First-principles data

According to LAK on r2SCAN geometries, an In atom (bonded to 6 O at 2.11 to 2.41 Å) in a-InGaZnO4 cooled at a rate of 270 × 10¹² K/s (defect-free, quenched sample 7) (remark: such values missed their lab check, which had only other elements; a learned potential made the glass; the sign means little, as η is near 1) has a quadrupole coupling constant C_Q of ¹¹⁵In of 167 MHz.
According to HSE06 on r2SCAN geometries, an In atom (bonded to 5 O at 2.08 to 2.20 Å) in amorphous mixed oxide of indium, gallium and zinc in the atomic proportions 10:1:1 (defect-free, quenched sample 3) (remark: such values missed their lab check, which had only other elements; a learned potential made the glass) has a quadrupole coupling constant C_Q of ¹¹⁵In of 306 MHz.